DFT results

monoclinic PrSeS (P21/c) by r²SCAN -> ΔEf -1.93 eV atom⁻¹